DFT results

crystal	space group	method	effective hole mass along the crystallographic c axis [m_e]	hole effective mass along a [m_e]	effective mass of holes in the b direction [m_e]
Cd(VO)2(PO4)2	Fdd2	r²SCAN+U	3.6	11	17